DFT results

When kesterite-type CZGS ((100) plane strained biaxially by +3%, remaining dimensions unchanged) is calculated with r2SCAN+rVV10, the strain-induced change in total energy is 17.95 meV atom⁻¹ and the direction-averaged in-plane stress σip (positive for tension) is 4.911 GPa.
When MgSc2SiN4 (I-42m) (on the lattice of MgGa2SiN4) is calculated with GGA-PBEsol, the low-frequency dielectric constant is 10.3.
We ran HSE on Ag3CuAl6 (P-3m1) and found that its theoretical bandgap is 0.00 eV.
When TiAl5 (C2/m, monoclinic) is calculated with HSE, the E_form is -0.15 eV per atom.
We ran HSE on K2Cd2OSe2 (C2/m, monoclinic) ((010)-plane biaxial strain: +1.5%) and found that its lowest zone-centre optic mode frequency (negative when imaginary) is 60.62 cm-1.
When LiBrF6 (R-3m, rhombohedral) is calculated with HSE, the avg. NN distance rNN is 1.899 Å and the c is 5.497 Å.
When ZrTi3S8 (R-3m, rhombohedral) is calculated with r²SCAN, the E_form is -1.57 eV per atom.
We ran r2SCAN+SOC on LaAuSe2 (Pnnm, orthorhombic) (remark: doubtful: it includes the strain energy of another functional's geometry) and found that its E_form is -1.46 eV per atom.
We ran B3LYP on Mg2BN2Br (C2/c, monoclinic) and found that its lowest zone-centre optic mode frequency (negative when imaginary) is 65.78 cm-1.
When InAg6Al (P-6m2, hexagonal) is calculated with MACE-MPA-0 (machine-learned potential), the Voigt–Reuss–Hill shear modulus is 24.14 GPa, the VRH-averaged elastic modulus E is 65.76 GPa, the single-crystal elastic constant C11 is 108.0 GPa, the single-crystal elastic constant C12 is 65.37 GPa, the single-crystal elastic constant C13 is 59.95 GPa and the single-crystal elastic constant C33 is 128.9 GPa.
When YRu2Cu2C (P4/mmm, tetragonal) (in the YRu2Zn2C lattice) is calculated with DFT-LDA, the electronic density of states near the Fermi level (within about 0.2 eV) is 0.807 states/eV per atom.
We ran SOGGA on V3InO6 (R3) and found that its atomic volume is 10.4 Å³/atom.